With RPBE, we obtain for a 4-atom Re cluster on Cu(100) (lowest form found, unreacted with the surface) (remark: the same calculation in r2SCAN+rVV10 missed its lab check) a binding energy per atom relative to isolated adatoms (positive = bound) of 2.28 eV, an energy to remove one atom from the cluster as an isolated adatom of 4.24 eV, a formation energy per metal atom (reference: bulk metal) of 2.08 eV, an E_bind per atom, free-atom reference (positive = stable) of 4.96 eV and an E_2 + E_2 − EN (adsorbed clusters, N the total number of atoms) of 3.73 eV.
With rev-vdW-DF2, we obtain for a 2-atom Zn cluster on bare Ge(100), with buckled dimers (p(2×2)) (lowest form found, unreacted with the surface) (remark: the same calculation in r2SCAN+rVV10 missed its lab check; may include a change of the surface itself) a binding energy per atom relative to isolated adatoms (positive = bound) of 0.03 eV, an energy to remove one atom from the cluster as an isolated adatom of 0.05 eV, a formation energy per metal atom (reference: bulk metal) of 0.22 eV and an E_bind per atom, free-atom reference (positive = stable) of 0.88 eV.
Calculations on a 2-atom Re cluster on 4H-SiC(0001), with one H on each top Si atom (lowest form found, including any reaction with the surface) with PBEsol (remark: the same calculation in r2SCAN+rVV10 missed its lab check; it reacts with the surface, and a lower structure may well be missing) yield a binding energy per atom relative to isolated adatoms (positive = bound) of 1.00 eV, a formation energy per metal atom (reference: bulk metal) of 3.60 eV and an E_bind per atom, free-atom reference (positive = stable) of 5.19 eV.
Calculations on a cluster of 2 Sn atoms on W(110) precovered with 0.5 ML of O at threefold sites in a (2×1) pattern (lowest form found, unreacted with the surface) with PBEsol (remark: the same calculation in r2SCAN+rVV10 missed its lab check) yield a binding energy per atom relative to isolated adatoms (positive = bound) of 0.03 eV and an energy to remove one atom from the cluster as an isolated adatom of 0.07 eV.
With PBEsol, we obtain for a 5-atom Mn cluster on monolayer 1T-HfS2 (lowest form found, unreacted with the surface) (remark: the same calculation in r2SCAN+rVV10 missed its lab check) a binding energy per atom relative to isolated adatoms (positive = bound) of -0.32 eV, an energy to remove one atom from the cluster as an isolated adatom of 0.03 eV, an E_bind per atom, free-atom reference (positive = stable) of 3.08 eV and an E_3 + E_2 − EN (adsorbed clusters, N the total number of atoms) of -0.10 eV.
Calculations on a 2-atom Zn cluster on bare TiC(100) (lowest form found, unreacted with the surface) with PBEsol (remark: the same calculation in r2SCAN+rVV10 missed its lab check) yield a binding energy per atom relative to isolated adatoms (positive = bound) of 0.50 eV, an energy to remove one atom from the cluster as an isolated adatom of 0.99 eV, a formation energy per metal atom (reference: bulk metal) of 0.70 eV and an E_bind per atom, free-atom reference (positive = stable) of 0.88 eV.
Calculations on Bi_3 on clean InP(110) (lowest form found, unreacted with the surface) with PBEsol (remark: the same calculation in r2SCAN+rVV10 missed its lab check) yield a binding energy per atom relative to isolated adatoms (positive = bound) of 0.49 eV, an energy to remove one atom from the cluster as an isolated adatom of 0.79 eV and an E_bind per atom, free-atom reference (positive = stable) of 2.63 eV.
With r²SCAN+rVV10, we obtain for 4-atom tin cluster on the (111) surface of iridium (lowest form found, unreacted with the surface) (remark: this method missed its lab check) a binding energy per atom relative to isolated adatoms (positive = bound) of 0.04 eV, an energy to remove one atom from the cluster as an isolated adatom of -0.01 eV, an E_bind per atom, free-atom reference (positive = stable) of 4.99 eV and an E_2 + E_2 − EN (adsorbed clusters, N the total number of atoms) of -0.03 eV.
With PBEsol, we obtain for Mg_5 on clean ZrN(100) (lowest form found, unreacted with the surface) (remark: the same calculation in r2SCAN+rVV10 missed its lab check; a larger cell may hold a lower, longer shape) a binding energy per atom relative to isolated adatoms (positive = bound) of 0.49 eV, a formation energy per metal atom (reference: bulk metal) of 0.15 eV, an E_bind per atom, free-atom reference (positive = stable) of 1.56 eV and an E_3 + E_2 − EN (adsorbed clusters, N the total number of atoms) of 1.09 eV.
With r²SCAN+rVV10, we obtain for 4-atom magnesium cluster on the (110) surface of molybdenum (lowest form found, unreacted with the surface) (remark: this method missed its lab check; a larger cell may hold a lower, longer shape) a binding energy per atom relative to isolated adatoms (positive = bound) of 0.09 eV, an energy to remove one atom from the cluster as an isolated adatom of 0.13 eV, a formation energy per metal atom (reference: bulk metal) of -0.59 eV, an E_bind per atom, free-atom reference (positive = stable) of 2.40 eV and an E_2 + E_2 − EN (adsorbed clusters, N the total number of atoms) of 0.20 eV.
Calculations on a supported Mo_2 cluster on a single layer of WS₂ (lowest form found, unreacted with the surface) with rev-vdW-DF2 (remark: the same calculation in r2SCAN+rVV10 missed its lab check) yield a binding energy per atom relative to isolated adatoms (positive = bound) of 1.63 eV and an energy to remove one atom from the cluster as an isolated adatom of 3.25 eV.
Calculations on Ru_4 on α-cristobalite SiO₂(101) with 4.9 Cl/nm² (lowest form found, unreacted with the surface) with PBEsol (remark: the same calculation in r2SCAN+rVV10 missed its lab check; may include a change of the surface itself; rests on an intact structure that is metastable against reacting with the surface) yield a binding energy per atom relative to isolated adatoms (positive = bound) of 2.37 eV, an energy to remove one atom from the cluster as an isolated adatom of 4.42 eV, a formation energy per metal atom (reference: bulk metal) of 3.86 eV and an E_bind per atom, free-atom reference (positive = stable) of 3.91 eV.
Calculations on a 5-atom Rh cluster on bare monoclinic ZrO2(-111) (lowest form found, unreacted with the surface) with r²SCAN+rVV10 (remark: this method missed its lab check; rests on an intact structure that is metastable against reacting with the surface) yield a binding energy per atom relative to isolated adatoms (positive = bound) of 1.17 eV and an energy to remove one atom from the cluster as an isolated adatom of 1.79 eV.
Calculations on Al_5 on clean C54 TiSi₂(001) (lowest form found, unreacted with the surface) with RPBE (remark: the same calculation in r2SCAN+rVV10 missed its lab check; rests on an intact structure that is metastable against reacting with the surface; the thin slab distorts; the surface is metastable, as it has a lower form) yield a binding energy per atom relative to isolated adatoms (positive = bound) of 0.41 eV and an energy to remove one atom from the cluster as an isolated adatom of 0.47 eV.
With r²SCAN+rVV10, we obtain for a 5-atom Re cluster on monolayer h-BN (lowest form found, unreacted with the surface) (remark: this method missed its lab check) a binding energy per atom relative to isolated adatoms (positive = bound) of 3.56 eV, an energy to remove one atom from the cluster as an isolated adatom of 5.21 eV, a formation energy per metal atom (reference: bulk metal) of 4.18 eV, an E_bind per atom, free-atom reference (positive = stable) of 3.78 eV and an E_3 + E_2 − EN (adsorbed clusters, N the total number of atoms) of 6.60 eV.
With PBEsol, we obtain for a supported Ti_2 cluster on a single layer of MoTe₂ (lowest form found, unreacted with the surface) (remark: the same calculation in r2SCAN+rVV10 missed its lab check; its magnetic state differs between methods) a binding energy per atom relative to isolated adatoms (positive = bound) of 0.56 eV, an energy to remove one atom from the cluster as an isolated adatom of 1.13 eV, a formation energy per metal atom (reference: bulk metal) of 2.88 eV and an E_bind per atom, free-atom reference (positive = stable) of 2.94 eV.